Simulation summary

Zn-Si co-doped wurtzite AlN with 12.5% Zn and 12.5% Si on the cation sites, stress-free, one quasi-random Al36Zn6Si6N48 cell, uniform polarization reversal through the layered hexagonal structure / r2SCAN (remark: not checked against measurements) / switching barrier 298.1 meV per formula unit / energy of the reversed state relative to the start, with the dopants left in place -1.4 meV per formula unit / spontaneous polarization (half the charge switched along c) 136.9 μC/cm²
SiClF adsorbed on Si-terminated C54-TiSi2(111) / rev-vdW-DF2 (remark: this method missed its lab check) / formation energy (against HF(g), SiH4(g), HCl(g) and H2(g)) -2.45 eV
gas-phase dissociative ionization e⁻ + AlMe2(StBu) → AlMe(StBu) + CH3⁺ + 2 e⁻ / ωB97M-V//ωB97X-D3(BJ) (remark: not checked against measurements) / thermochemical threshold energy at 0 K 13.32 eV
α-cristobalite SiO$_2$(101) at a coverage of 4.9 NH$_2$ nm⁻², band of the antisymmetric deformation of CH3 bonded to C (mixed with the scissor of CH2 bonded to C and N; antisymmetric deformation of CH3 bonded to N; 7 modes per cell) at the reacting site after the step N-H* + Hf(NEtMe)4 → N-Hf(NEtMe)3* + HNEtMe, 1.6 nm² cell / r²SCAN+rVV10 (remark: such values missed their lab check in r2SCAN+rVV10; one of several forms of this termination; the product may have lower forms) / harmonic wavenumber of the band's lowest mode 1460 cm-1 / harmonic wavenumber of the band's highest mode 1496 cm-1 / harmonic wavenumber (as seen by a field normal to the surface) 1474 cm-1 / harmonic wavenumber (as seen by a field parallel to the surface) 1479 cm-1
gas-phase dissociative ionization e⁻ + RhCp(py) → RhCp⁺ + pyridine + 2 e⁻, py: pyridine / r²SCAN-D4//ωB97X-D3(BJ) (remark: not checked against measurements) / thermochemical threshold energy at 0 K 8.77 eV
Ti_Si in IrSi(011) (Si termination, depth 4.5 Å), axes b < a < c / r²SCAN+rVV10 on rescaled rev-vdW-DF2 geometries (remark: the same calculation in rev-vdW-DF2 missed its lab check on pure metals; a whole plane shifted sideways, so it may depend on the slab's size) / substitution energy (Ti taken from solid Ti, Si returned to solid Si) 0.26 eV
gas-phase reaction HfBr4 + H2O → HfBr3(OH) + HBr / transition-state theory on r²SCAN-D4//PBE0-D3(BJ) (remark: not checked against measurements; the barrier from the reactants' complex may be much higher) / log10 of the rate per molecule in s⁻¹ under 100 Pa of the co-reactant (200 °C) 2.0 / log10 of the rate per molecule in s⁻¹ under 100 Pa of the co-reactant (300 °C) 2.3 / log10 of the rate per molecule in s⁻¹ under 100 Pa of the co-reactant (400 °C) 2.5
amorphous InGaZnO$_4$ with a low mass density of 5.24 g cm⁻³, Ga atom (bonded to 4 O at 1.78 to 1.92 Å), defect-free, quenched sample 4 / HSE06 on r²SCAN geometries (remark: such values missed their lab check; a learned potential made the glass) / quadrupole coupling C_Q of ⁷¹Ga -27.8 MHz
monoclinic Bi2 Ni1 (C2/m, #12), r2SCAN structure, axes b < c < a / PBEsol / product ρλ of resistivity and mean free path (constant mean free path, from the conductivity's mean over directions) 17.2 ×10⁻¹⁶ Ω m²
antipolar orthorhombic (Pbca) HfO2 with Mg on 3.12% of the cation sites and compensating vacancies on 1.56% of the O sites, stress-free, one quasi-random Hf31MgO63 cell / HSE06 on r²SCAN+rVV10 geometries (remark: not checked against measurements) / highest filled level relative to the polar Pca21 phase's (aligned at the anions) -0.09 eV / lowest empty level relative to the polar Pca21 phase's (aligned at the anions) 0.02 eV
pristine CoSi$_2$(111) terminated by a complete Si–Co–Si triple layer, C atom (in C2H6ClSi; bonded to 3 H and Si; one of 2 alike) of reacted SiMe2Cl2 (split into C2H6ClSi (on Co) and Cl (on Co and Si)), coverage 0.91 per nm² / r²SCAN on r²SCAN+rVV10 geometries (remark: other products may be lower) / Bader charge of C (ground state) -0.74 e / Bader charge of C (with the core hole, counting its charge) -1.41 e / adsorbate's gain of Bader electrons with the core hole (which overstates the charge transfer) 0.50 / range of the initial-state C 1s shifts over the like atoms (highest less lowest) 0.09 eV
TiO$_2$ (rutile), (001) film strained 50% of the way to the lattice of WO2, space group I-4, the ideal rutile cell's axes a ≤ b / LDA (remark: the same calculation in r2SCAN+rVV10 missed its lab check; r2SCAN+rVV10 missed a lab check of how strain shifts anatase's soft mode; undoped rutile TiO2 comes out much too soft) / soft-mode frequency along a 120 cm-1 / soft-mode frequency along b 120 cm-1 / soft-mode frequency along c 142 cm-1 / soft-mode share of the ionic permittivity along a 0.46 / soft-mode share of the ionic permittivity along b 0.46 / soft-mode share of the ionic permittivity along c 0.91